BaPbZr2O6 in Amm2 by PBEsol+U => mean electron mass 0.64 electron masses
tetragonal CaZrO3 (calcium zirconate) in P4mm, no. 99 by r²SCAN => mean electron mass 0.68 electron masses
hexagonal ordered W0.75Mo0.25S2 in P-6m2, no. 187 by GFN1-xTB (tight binding) (remark: doubtful: it relaxed to a cell whose proportions differ from the given one's by over 8%) => mean electron mass 0.89 electron masses
monoclinic GeSn2N4 in Pm, no. 6 by PBEsol (remark: doubtful: the gap is so narrow that the bands may be inverted) => mean electron mass 0.12 electron masses
trigonal ordered Mg0.25Zn0.75O in P3m1, no. 156, +2.4% biaxial strain in the (0001) plane by PBEsol => mean electron mass 0.19 electron masses
Li2GaAlO4 in C2/m by PBEsol => mean electron mass 0.47 electron masses
trigonal HfSiC2 in P3m1, no. 156, on the lattice of TiSiC2 by r²SCAN => mean electron mass 0.72 electron masses
orthorhombic LiGe3P3 in Pmc21, no. 26 by PBE => mean electron mass 0.35 electron masses
β-Ge3N4 in P63/m by LDA => mean electron mass 0.27 electron masses
hexagonal LiBaP in P-62m, no. 189 by PBE => mean electron mass 0.38 electron masses
monoclinic GeSi2O6 in C2, no. 5, +1.5% shear strain between [100] and [010] by PBE => mean electron mass 0.54 electron masses
Pb2ZrHfO6 in P4mm by PBE => mean electron mass 0.33 electron masses
PbTi2SiO6 in P4mm by r²SCAN (remark: doubtful: the gap is so narrow that the bands may be inverted) => mean electron mass 1.75 electron masses
BiSbTe3, sheet, +1% biaxial strain in its plane by PBE => mean electron mass 0.09 electron masses
cubic ordered Ba0.5Ca0.5Hf0.5Zr0.5O3 in F-43m, no. 216 by PBEsol => mean electron mass 0.49 electron masses
orthorhombic ordered SrHf0.5Ti0.5O3 in Amm2, no. 38 by PBEsol => mean electron mass 2.14 electron masses
gamma-Si3N4 in Fd-3m, -0.8% biaxial strain in the (110) plane by r²SCAN => mean electron mass 0.38 electron masses [experiment: Si3N4 (amorphous): electron mass = 0.5 m_e (film, approximate value)]
W2S3Se, sheet by PBEsol (remark: doubtful) => mean electron mass 0.39 electron masses
GaB3N3P in Pmm2 by r2SCAN+D3(BJ) (remark: doubtful) => mean electron mass 0.61 electron masses
trigonal YScAlN3 in P3m1, no. 156 by LAK => mean electron mass 0.34 electron masses
trigonal ordered PbZnSe0.5S0.5Te in P3m1, no. 156 by optB88-vdW+U => mean electron mass 0.32 electron masses
InGa3Se3S in P3m1 by LDA => mean electron mass 0.10 electron masses
rhombohedral PbSiN2 in R3m, no. 160 by PBE+D3(BJ) => mean electron mass 0.40 electron masses
trigonal YLuAl2O6 in P-3m1, no. 164, +2% biaxial strain in the (10-10) plane, other dimensions held by PBEsol => mean electron mass 0.37 electron masses